DFT results

Ru(cyclo[CCHCHCHCHCH])(chd) adsorbed on Ru(10-15), chd: 1,3-cyclohexadiene; rev-vdW-DF2 (remark: this method missed its lab check); E_form (ref. Ru(s), CH4(g), H2(g)): 8.39 eV